Calculated properties

formula & symmetry & system & functional & remark & result \\
\hline
trigonal Cu3Co3S4Se2 & P3m1 & chlorine-for-selenium substitution (3-fold site), dopant: Cl, 25% & rVV10 & doubtful & unit-cell edge length a 3.684 angstrom; unit cell dimension c 17.83 angstrom; doped-site bond distance d_avg, averaged over the 3 nearest neighbours 2.389 angstrom; change in average atomic volume 2.084 % \\
trigonal WMoSTe3 & P3m1 & indium-for-molybdenum substitution, sublattice concentration 1/4 & rev-vdW-DF2 & - & unit-cell edge length a 3.521 angstrom; unit cell dimension c 13.46 angstrom; doped-site bond distance d_avg, averaged over the 6 nearest neighbours 2.787 angstrom; change in average atomic volume 3.453 % \\
Co2NiCu & I4/mmm & - & PBEsol & - & unit-cell edge length a 3.442 angstrom; unit cell dimension c 7.235 angstrom; density 9.304 g/cm³; ⟨d_NN⟩ 2.434 angstrom; minimum atomic pair distance r_min 2.434 angstrom \\
trigonal TaSiC2 & P3m1 & - & PBEsol & - & unit-cell edge length a 3.196 angstrom; unit cell dimension c 5.515 angstrom \\